DFT results

| formula | space group | case | theory | E_surf [J/m^2] |
|---|---|---|---|---|
| cubic AuBe | Pm-3m, #221 | (110) slab | r2SCAN | 1.1 |
| rhombohedral As2Ba2CeH2 | R-3m, #166 | (0001) slab | r2SCAN+rVV10 | 0.4 |